With AFQMC on cohesion (against r²SCAN+rVV10), we obtain for Li₂BeF₄ (lithium beryllium fluoride) (space group Fd-3m) a ΔE_coh (AFQMC − DFT) of -0.06 eV per atom. Calculations on chalcopyrite CuAlSe₂ (space group I-42d) with AFQMC on cohesion (against r²SCAN+rVV10) yield a ΔE_coh (AFQMC − DFT) of -0.14 eV per atom. With AFQMC on cohesion (against r²SCAN), we obtain for MoB₂O₆ (space group P1) a ΔE_coh (AFQMC − DFT) of -0.10 eV per atom. Calculations on rhombohedral CdSnO₃ with AFQMC on cohesion (against r²SCAN) yield a ΔE_coh (AFQMC − DFT) of 0.02 eV per atom. Calculations on NaLi₅S₃ (sodium lithium sulfide) (space group Imm2) with AFQMC on cohesion (against r²SCAN+rVV10) yield a ΔE_coh (AFQMC − DFT) of 0.02 eV per atom. With AFQMC on cohesion (against r²SCAN+rVV10), we obtain for Mg2SiSe4 (space group I-4) a ΔE_coh (AFQMC − DFT) of -0.09 eV per atom. With AFQMC on cohesion (against r²SCAN+rVV10), we obtain for AuGeP (space group R3m) a ΔE_coh (AFQMC − DFT) of -0.11 eV per atom. With AFQMC on cohesion (against r²SCAN), we obtain for Zn₄Te₃Se (space group I-42m) a ΔE_coh (AFQMC − DFT) of 0.03 eV per atom. With AFQMC on cohesion (against r²SCAN), we obtain for anti-Ruddlesden-Popper Ba4Sb2O (space group I4/mmm) a ΔE_coh (AFQMC − DFT) of -0.08 eV per atom. Calculations on Ag₄TeO₅ (space group I4/m) with AFQMC on cohesion (against r²SCAN) yield a ΔE_coh (AFQMC − DFT) of -0.10 eV per atom. Calculations on LiBeP (lithium beryllium phosphide) (space group P4/nmm) with AFQMC on cohesion (against r²SCAN) yield a ΔE_coh (AFQMC − DFT) of -0.01 eV per atom. Calculations on Be13C5N2 (space group P4/mmm) with AFQMC on cohesion (against r²SCAN) yield a ΔE_coh (AFQMC − DFT) of -0.24 eV per atom.